Computed values

Task: estimate the detailed balance with unit sticking on optB88-vdW//rev-vdW-DF2 result for Al(MeC(NMe)2)(C2H5)2 adsorbed on Al-terminated Ni2Al3(10-11) (Me-amd: N,N'-dimethylacetamidinate) (remark: the same calculation in rev-vdW-DF2 missed its lab check on binding energies).
Answer: base-10 logarithm of the desorption rate constant in s⁻¹ at 200 °C -3.4, base-10 logarithm of the desorption rate constant in s⁻¹ at 300 °C 1.1 and base-10 logarithm of the desorption rate constant in s⁻¹ at 400 °C 4.2

Q: What does detailed balance with unit sticking on optB88-vdW//rev-vdW-DF2 give for Al(N(CH3)2)2(Me-AMD) adsorbed on the Al/Sc-terminated Al3Sc(111) surface (Me-amd: N,N'-dimethylacetamidinate) (remark: the same calculation in rev-vdW-DF2 missed its lab check on binding energies)?
A: The base-10 logarithm of the desorption rate constant in s⁻¹ at 200 °C is 1.1.

Q: What does detailed balance with unit sticking on RPBE//rev-vdW-DF2 give for CH3C(CH3)NH adsorbed on Al-terminated NiAl(100) (remark: the same calculation in rev-vdW-DF2 missed its lab check on binding energies)?
A: The base-10 logarithm of the desorption rate constant in s⁻¹ at 200 °C is 3.8, the base-10 logarithm of the desorption rate constant in s⁻¹ at 300 °C is 6.4 and the base-10 logarithm of the desorption rate constant in s⁻¹ at 400 °C is 8.2.

Task: estimate the detailed balance with unit sticking on optB88-vdW//rev-vdW-DF2 result for CH3CHCH2 adsorbed on Si/Ti-terminated Ti5Si3(0001) (remark: the same calculation in rev-vdW-DF2 missed its lab check on binding energies; the program warned about an electronic state).
Answer: base-10 logarithm of the desorption rate constant in s⁻¹ at 200 °C -1.5, base-10 logarithm of the desorption rate constant in s⁻¹ at 300 °C 1.8 and base-10 logarithm of the desorption rate constant in s⁻¹ at 400 °C 4.1

Q: What does detailed balance with unit sticking on optB88-vdW//rev-vdW-DF2 give for SiF2I2/ZrSi2(021) (c < a < b setting, Si-terminated) (remark: the same calculation in rev-vdW-DF2 missed its lab check on binding energies; some starts fell apart, so it may be short-lived)?
A: The base-10 logarithm of the desorption rate constant in s⁻¹ at 200 °C is 10.2, the base-10 logarithm of the desorption rate constant in s⁻¹ at 300 °C is 11.2 and the base-10 logarithm of the desorption rate constant in s⁻¹ at 400 °C is 11.9.

Q: What does detailed balance with unit sticking on optB88-vdW//rev-vdW-DF2 give for the CO2 adsorbate on Rh(100) (remark: the same calculation in rev-vdW-DF2 missed its lab check on binding energies)?
A: The base-10 logarithm of the desorption rate constant in s⁻¹ at 200 °C is 12.2, the base-10 logarithm of the desorption rate constant in s⁻¹ at 300 °C is 12.9 and the base-10 logarithm of the desorption rate constant in s⁻¹ at 400 °C is 13.3.

Q: What does detailed balance with unit sticking on optB88-vdW//rev-vdW-DF2 give for the SiF4 adsorbate on Ir(100) (remark: the same calculation in rev-vdW-DF2 missed its lab check on binding energies)?
A: The base-10 logarithm of the desorption rate constant in s⁻¹ at 200 °C is 12.3, the base-10 logarithm of the desorption rate constant in s⁻¹ at 300 °C is 12.6 and the base-10 logarithm of the desorption rate constant in s⁻¹ at 400 °C is 12.8.

Task: estimate the detailed balance with unit sticking on r2SCAN+rVV10//rev-vdW-DF2 result for C2H2 adsorbate on Al/Cu-terminated θ-phase CuAl2(101) (remark: the same calculation in rev-vdW-DF2 missed its lab check on binding energies).
Answer: base-10 logarithm of the desorption rate constant in s⁻¹ at 200 °C -6.3, base-10 logarithm of the desorption rate constant in s⁻¹ at 300 °C -2.2 and base-10 logarithm of the desorption rate constant in s⁻¹ at 400 °C 0.6